Computed values

compound & symmetry & system & method & remark & result \\
\hline
Pd2Si & P-62m & dissolved Zn, rich limits set by the pure elements or spontaneous vacancies, ignoring other compounds & optB86b-vdW on r2SCAN geometries & the same calculation in r2SCAN missed its lab check & equilibrium activation energy of diffusion by Pd vacancies, from its most stable site (Pd-rich) 4.94 eV; equilibrium activation energy of diffusion by Pd vacancies, from its most stable site (Si-rich) 1.67 eV \\
amorphous In-Ga-O with In:Ga = 1:5 & - & O atom (bonded to 3 Ga; 2.96 Å from the defect) at an O vacancy holding one H (charge -1; as H on metal; the missing O was bonded to 1 In and 2 Ga; nearest metals Ga at 1.6 Å, In at 1.7 Å, Ga at 2.2 Å, Ga at 3.3 Å and In at 3.4 Å) & HSE06 on r2SCAN geometries & such values missed their lab check; a learned potential made the glass; metals trap two of the electrons, and in HSE06 such forms are almost never as stable as charge +1; includes a lasting rearrangement of the glass & quadrupole coupling C_Q of ¹⁷O 5.68 MHz \\
aqueous ligand exchange reaction [Hf(H$_3$SiO$_4$)(OH)$_5$]²⁻ + H$_4$SiO$_4$ → [Hf(H$_3$SiO$_4$)$_2$(OH)$_4$]²⁻ + H$_2$O & - & ligand, in any protonation state: silicate & LC-ωPBE-D3(BJ)/SMD//B3LYP-D4 with no outer waters & not checked against measurements, and ωB97M-V/SMD's mean absolute error on binding constants is 9.3 log units & log10 of the equilibrium constant at 25 °C 7.5 \\
argutite (GeO$_2$) & - & aluminum interstitial defect (Al$_{i}$), charge +3, no free-carrier scattering, 1e20 defects/cm³, averaged over directions & PBEsol (partly with r2SCAN force constants) + T-matrix and Boltzmann transport & the same calculation in r2SCAN missed its lab check on dopants that give free carriers; the defect's scattering is probably a little low & lattice thermal conductivity at 300 K (free paths limited by boundaries to 20 nm) 10.1 W/(m K); lattice thermal conductivity at 300 K (free paths limited by boundaries to 100 nm) 15.5 W/(m K); lattice thermal conductivity at 300 K (free paths limited by boundaries to 1000 nm) 22.0 W/(m K) \\